According to LAK on r²SCAN geometries, an O atom (bonded to 1 In and 2 Ga; 3.01 Å from the defect) at an O vacancy (charge +2; the missing O was bonded to 1 In and 2 Ga; nearest metals Ga at 2.1 Å, Ga at 2.2 Å, In at 2.9 Å, In at 3.3 Å and Ga at 3.4 Å) in amorphous ternary oxide containing indium and gallium in a mole ratio of 1 to 2 (remark: such values missed their lab check; a learned potential made the glass) has a ¹⁷O quadrupolar coupling constant C_Q of 4.47 MHz.
According to PBEsol on HSE06 geometries, an N vacancy (charge -1; 4.0 Å into the Al0.25Ga0.75N from the interface at the Ga face (0001) of Al0.25Ga0.75N; nearest its centre are Al at 1.8 Å, Ga at 1.8 Å and Ga at 1.9 Å) in a stack of Al$_{2}$O$_{3}$/Al$_{0.25}$Ga$_{0.75}$N(0001) (remark: atoms' shifts narrowly missed their lab check; one small model of the interface; the glass has partly ordered) has a defect-induced Al 2p core-level binding-energy shift without final-state effects, for an individual atom 1.8 Å from the defect centre of 0.07 eV, a defect-induced Ga 2p core-level binding-energy shift without final-state effects, for an individual atom 1.8 Å from the defect centre of -0.52 eV, a defect-induced Ga 2p core-level binding-energy shift without final-state effects, for an individual atom 1.9 Å from the defect centre of -0.68 eV, a defect-induced Al 2p core-level binding-energy shift without final-state effects, for an individual atom 1.9 Å from the defect centre of -0.05 eV, a mean initial-state N 1s core-level shift (CLS) in binding energy due to the defect for 2 atoms at 3.0 Å from its centre of -0.08 eV and an initial-state N 1s core-electron binding energy shift (ΔCEBE) induced by the defect on one atom lying 3.1 Å from its centre, the lower in value of 2 classes at that radius of -0.43 eV.